low-density a-InGaZnO4 (ρ = 4.75 g/cm³), H atom (neighbours In at 1.72 Å (which has 4 O), Zn at 2.15 Å (4 O); nearest O at 2.29 and 2.68 Å) at an O vacancy holding one H (charge -1; as H on metal; the missing O was bonded to 3 In; nearest metals In at 1.6 Å, In at 1.9 Å, In at 2.1 Å, Zn at 3.0 Å and Zn at 3.3 Å); r²SCAN (remark: such values missed their lab check, which had only other elements; a learned potential made the glass; it may ionize in a larger cell; metals trap two of the electrons, and in HSE06 such forms are almost never as stable as charge +1); nuclear quadrupole coupling constant C_Q of ²H 0.071 MHz; electric field gradient asymmetry parameter 0.03